Calculated properties

Q: What does r²SCAN+rVV10 give for Ba2AuBi2 (C2/m)?
A: The L* is 72, the CIELAB a* is 0.00, the CIE b* is 2 and the CIELAB chroma is 2.

Task: estimate the r²SCAN+rVV10 result for Cs3ThNp2Se6 (C2/m).
Answer: cesium 5p occupation number per atom 6.0, centroid of the occupied Cs 5p PDOS (EF = 0) -10.56 eV, thorium 6d occupation number per atom 2.4, thorium 5f occupation number per atom 0.6, centroid of the occupied Th 5f PDOS (EF = 0) -3.26 eV and neptunium 6d occupation number per atom 2.0

Task: estimate the r2SCAN result for Pd8AuGa2 (C2/m, No. 12).
Answer: ε1 at 633 nm -8.8 and dielectric loss factor ε″ at 633 nm wavelength 18

Task: estimate the r2SCAN result for In4AsS3 (I4/mmm, No. 139).
Answer: C11 110 GPa, C12 48.3 GPa, C13 46.4 GPa, C33 118 GPa, C44 27.0 GPa and C66 27.2 GPa

Q: What does r2SCAN give for Tm2Co2Al (Immm, No. 71)?
A: The resistivity × MFP, worst axis is 25.0 ×10⁻¹⁶ Ω m².

Task: estimate the r²SCAN+U result for Na2NiRhO4 (P2/m, No. 10).
Answer: Rh–O nearest-neighbor distance 2.00 Å, Ni–O nearest-neighbor distance 2.04 Å and Na–O nearest-neighbor distance 2.30 Å

Task: estimate the r2SCAN result for Zr2Ta4C3P3 (C2/c).
Answer: Ta–C nearest-neighbor distance 2.23 Å, Zr–C nearest-neighbor distance 2.30 Å and Ta–P nearest-neighbor distance 2.59 Å

Task: estimate the r2SCAN result for ScCo2Sb (Fm-3m, No. 225).
Answer: Bader partial charge averaged over Sc sites 1.44 e, Bader partial charge averaged over Co sites -0.48 e and Bader partial charge averaged over Sb sites -0.49 e